Crystal, Symmetry, Case, Method, Remark, Result
trigonal ordered WReS₂.₅Te₁.₅, P3m1, "(0001) biaxial strain, ε = +1%", r2SCAN+D3(BJ), -, mean density of states in a window of roughly ±0.4 eV centred on E_F 0.370 states/eV per atom; energy relative to the unstrained structure 2.598 meV atom⁻¹; average in-plane stress (tensile positive) 2.017 GPa
trigonal NbSe₇TeW₃, P3m1, -, GFN1-xTB (tight binding), -, mean density of states in a window of roughly ±0.4 eV centred on E_F 0.384 states/eV per atom; isotropic shear modulus μ (Hill approximation) 31.82 GPa; Hill-averaged Young's modulus 80.72 GPa; C11 129.0 GPa; C12 36.83 GPa; C13 24.39 GPa
HfTaSi4C6, Cm, -, DFT-HSE06, -, mean density of states in a window of roughly ±0.4 eV centred on E_F 0.223 states/eV per atom
trigonal AlAs₃Ga₅N₃, P3m1, "(0001) biaxial strain, ε = +2.4%", DFT-HSE06, -, mean density of states in a window of roughly ±0.4 eV centred on E_F 0.064 states/eV per atom
rhombohedral Ag₃Sc₃Se₈V, R-3m, -, PBEsol+SOC, -, mean density of states in a window of roughly ±0.4 eV centred on E_F 0.376 states/eV per atom; largest atomic spin magnetic moment 1.377 μ_B; largest orbital moment magnitude on any atom 0.045 μ_B
tetragonal Co₈MnW₃, P-4m2, -, HSE12, -, mean density of states in a window of roughly ±0.4 eV centred on E_F 0.281 states/eV per atom; near-E_F spin polarization -25.47 %; largest atomic spin magnetic moment 4.083 μ_B
cubic Au₃Cr, Pm-3m, "spiral magnetic structure, 120° turn angle", DFT-PBEsol, -, mean density of states in a window of roughly ±0.4 eV centred on E_F 0.450 states/eV per atom; largest atomic spin magnetic moment 3.648 μ_B; energy relative to the ferromagnetically initialized state 31.54 meV per Cr atom
trigonal ordered GaSb₀.₅P₁.₅, P3m1, -, DFT (LDA), -, mean density of states in a window of roughly ±0.4 eV centred on E_F 0.252 states/eV per atom
rhombohedral GaIn₇N₅Sb₃, R3m, -, vdW-DF, -, mean density of states in a window of roughly ±0.4 eV centred on E_F 0.221 states/eV per atom
D0a Cu₃Ti, -, -, DFT-PBEsol, -, mean density of states in a window of roughly ±0.4 eV centred on E_F 0.593 states/eV per atom
tetragonal ScNi₂B₂C (scandium nickel borocarbide), I4/mmm, -, DFT-r2SCAN, -, mean density of states in a window of roughly ±0.4 eV centred on E_F 0.434 states/eV per atom
LaCoIn4, Cmcm, -, DFT-r2SCAN, -, mean density of states in a window of roughly ±0.4 eV centred on E_F 0.500 states/eV per atom
monoclinic ordered Sc₄CNSe₁.₅S₀.₅, C2/m, "(001) in-plane biaxial strain of -4.5%, no out-of-plane cell relaxation", MS0, -, mean density of states in a window of roughly ±0.4 eV centred on E_F 0.234 states/eV per atom
orthorhombic Ge₂Ru₄Si₂TaZr₂, Immm, -, r2SCAN+D3(BJ), -, mean density of states in a window of roughly ±0.4 eV centred on E_F 0.497 states/eV per atom
monoclinic Mo₂S₈Sn, C2/m, -, DFT (LDA), -, mean density of states in a window of roughly ±0.4 eV centred on E_F 0.439 states/eV per atom
V2Sn3S6Se4, P3m1, "+3% uniaxial strain along [11-20], other dimensions held", rev-vdW-DF2, "doubtful: the cells may differ in a second way, such as a distortion that only some of them made, so their differences needn't come from the stated change", mean density of states in a window of roughly ±0.4 eV centred on E_F 0.428 states/eV per atom